amorphous In-Ga-Zn-O (In:Ga:Zn = 1:1:4), H atom (neighbours Ga at 1.65 Å (which has 3 O), Zn at 1.81 Å (3 O); nearest O at 2.81 and 2.81 Å) at an O vacancy holding one H (charge +1; as H on metal; the missing O was bonded to 1 Ga and 2 Zn; nearest metals Ga at 1.8 Å, Zn at 2.1 Å, Zn at 2.8 Å, Zn at 3.2 Å and Zn at 3.3 Å) | LAK on r2SCAN geometries (remark: such values missed their lab check, which had only other elements; a learned potential made the glass) | quadrupole coupling C_Q of ²H: 0.067 MHz | field-gradient asymmetry η: 0.29
pristine Pt(111), band of the Mo-O stretch of O bonded to Mo and Pt (one mode per cell) at the reacting site after the step MoO2Cl2 → MoO2Cl* + Cl*, lateral cell size 1.1 nm² | rev-vdW-DF2 (remark: the product may have lower forms) | mean length of the stretching bonds: 1.776 Å